First-principles data

scalar-relativistic r2SCAN gives a free pair of neutral strontium and indium atoms (lowest electronic state found, classical scattering by the repulsive part of the potential, In striking Sr at rest, by laboratory energy) (remark: not checked against measurements) a nuclear stopping cross section (at 231 eV) of 597 eV Å², a nuclear stopping cross section (at 693 eV) of 1100 eV Å², a nuclear stopping cross section (at 2310 eV) of 2050 eV Å² and a nuclear stopping cross section (at 6931 eV) of 3240 eV Å². transition-state theory on HSE06-D3(BJ)//r2SCAN+rVV10 gives the reaction O-H* + MoO2Cl2 → O-MoO2Cl* + HCl at a full inhibitor layer of (dimethylamino)trimethylsilane (bound by SiMe3(NMe2) + H* → SiC3H9* + C2H7N; 2.7 per nm²), less one molecule per cell, on non-crystalline Al2O3 with 7.2 surface OH groups per square nanometer (1.11 nm² cell, gas at 10 Pa) (remark: not checked against measurements; one patch of a glass that a learned potential made; the slab has a lower form; with estimated vibrations) a log10 of the net rate per site in s⁻¹, ignoring competing reactions (250 °C) of 4.2, a log10 of the net rate per site in s⁻¹, ignoring competing reactions (400 °C) of 4.2 and a log10 of the net rate per site in s⁻¹, ignoring competing reactions (550 °C) of 4.1. r²SCAN gives an O atom (bonded to 2 Ga and 1 Zn; 3.02 Å from the defect) at an O vacancy (charge +2; the missing O was bonded to 3 Ga; nearest metals Ga at 2.5 Å, Ga at 2.7 Å, Ga at 3.3 Å, Zn at 3.3 Å and Zn at 3.4 Å) in amorphous In-Ga-Zn oxide (In:Ga:Zn = 1:2:1) (remark: not checked against measurements; a learned potential made the glass; includes a lasting rearrangement of the glass; without the cell's charged background, about 0.2 eV higher per unit of positive charge; with the core hole its sign may differ) an initial-state O 1s binding-energy shift (relative to its element's mean in the defect-free film) of 0.41 eV and an initial-state O 1s binding-energy shift (relative to the same atom without the defect) of 0.32 eV. r2SCAN+rVV10 gives a C atom (bonded to 2 F and C, and to Cu of the surface; one of 2 alike) of intact adsorbed C2F4 on bare Cu(111) surface (coverage 1.14 per nm²) a shortest bond length C-F of 1.35 Å, a longest bond length C-F of 1.42 Å, a bond length C-C of 1.53 Å, a bond length C-Cu (to the surface) of 1.98 Å and a height above the adsorbate-free surface's top heavy atom of 1.9 Å. RPBE//rev-vdW-DF2 gives SiH3 adsorbed on the Ir(111) surface precovered with 7.8 × 10^14 Si atoms/cm² (1.03 nm² cell) (remark: the same calculation in rev-vdW-DF2 missed its lab check on clean surfaces) a formation energy (against SiH4(g) and H2(g)) of -0.45 eV. r2SCAN+rVV10 on rescaled rev-vdW-DF2 geometries predicts that substitutional Ag at the Mo site 4.1 Å below the Si-terminated Mo3Si(110) surface (remark: the same calculation in rev-vdW-DF2 missed its lab check on pure metals) has a substitution energy (Ag taken from solid Ag, Mo returned to solid Mo) of 2.97 eV. r²SCAN gives the 180° polarization domain wall on the (010) plane of orthorhombic HfO2 (space group No. 29, Pca2_1) (with the tetragonal pattern reversed and the polar layers in register, which is locally Pbca, strained across the polar axis by 0% along a and +3% along b) (remark: not checked against measurements) a wall energy of 0.0 mJ/m², a barrier for the whole wall to move one step (with oxygen staying in its cation tetrahedron) of 580.1 mJ/m² and a change in polarization across the wall (with oxygen staying in its cation tetrahedron) of 95.7 μC/cm². r2SCAN+rVV10 predicts that the etch step *RhCl + *Cl → RhCl2(g) (the Rh is an adatom, and takes Cl from the terrace) on Rh(111) with 6.0 Cl per nm² on its terrace (0.99 nm² cell) (remark: other bonds change too; r2SCAN+rVV10's magnetism here may be an artefact) has a Rh-Cl distance at the transition state (a bond that the reaction forms) of 2.95 Å, a Rh-Cl distance at the transition state (a bond that the reaction breaks) of 2.43 Å and a lower bound on the transition state's imaginary frequency of 37 cm-1. DD-r2SCAN gives the indium-aluminum pair (In(Si)–Al(Si)) in Si (in its lowest form at each charge) (remark: the pair may not be bound) a lowest principal value of the elastic dipole (positive if it expands the crystal) (charge -2, Fermi level at the valence band top) of 9.7 eV, a middle principal value of the elastic dipole (positive if it expands the crystal) (charge -2, Fermi level at the valence band top) of 10.3 eV and a highest principal value of the elastic dipole (positive if it expands the crystal) (charge -2, Fermi level at the valence band top) of 10.3 eV. transition-state theory on HSE06-D3(BJ)//r2SCAN+rVV10 gives MoCl5 adsorbed on a full inhibitor layer of (dimethylamino)trimethylsilane (bound by SiMe3(NMe2) + H* → SiC3H9* + C2H7N; 2.7 per nm²), less one molecule per cell, on a-WO3 with 4.1 OH/nm² (W native oxide model) (1.46 nm² cell, gas at 10 Pa) (remark: not checked against measurements; one patch of a glass that a learned potential made; with estimated vibrations) a log10 of the equilibrium fractional coverage by the intact molecule, ignoring reactions (400 °C) of -6.4. r2SCAN+rVV10 predicts that polar o-Hf0.5Zr0.5O2 co-doped on the cation sublattice with La (12.5%) and Nb (12.5%) (stress-free, one quasi-random Hf12Zr12La4Nb4O64 cell, uniform polarization reversal through the tetragonal structure) (remark: not checked against measurements) has a switching barrier of 13.1 meV per formula unit, an energy of the reversed state relative to the start, with the dopants left in place of -11.4 meV per formula unit and a spontaneous polarization (half the charge switched along c) of 48.8 μC/cm². PBEsol predicts that rock-salt-structured MgO with Mg-site Be substitution (2 in 16 f.u.) (one quasi-random cell, (001) film at +2% biaxial strain, space group P1, pseudocubic axes a ≤ b) (remark: not checked against measurements; includes local shifts around the defects) has a mean polar displacement of Mg along a of 0.034 Å, a mean polar displacement of Mg along b of 0.020 Å, a mean polar displacement of Mg along c of 0.022 Å and an ionic polarization from formal charges of 20.0 μC/cm².